DFT results

bare amorphous Al2O3, reaction Al* + 3 HCOOH(g) → Al vacancy holding 3 H + Al(HCOO)3(g) at a top Al atom (originally bonded to 3 O), 1.11 nm² cell by HSE06-D3(BJ)//r2SCAN+rVV10 (remark: r2SCAN+rVV10 missed its lab check on which materials etch; one patch of a glass that a learned potential made) → overall reaction energy per atom removed -2.61 eV
α-AlF3(01-12) at its fivefold site, reaction Al* + 3 F* + 3 SiBr4(g) → Al vacancy + AlBr3(g) + 3 SiFBr3(g) at a top Al atom (originally bonded to 5 F), 1.92 nm² cell by HSE06-D3(BJ)//r2SCAN+rVV10 (remark: r2SCAN+rVV10 missed its lab check on which materials etch) → overall reaction energy per atom removed 4.41 eV